Simulation summary

Within r²SCAN+rVV10, the etch step *Hf + *OH + HCl(g) → *Hf-Cl + H2O(g) (HCl turning OH into H2O) on monoclinic HfO2(001) with 7.6 bridging OH nm⁻² (lateral cell area of 1.06 nm²) is found to have a product-state length of the new Hf-Cl bond of 2.73 Å.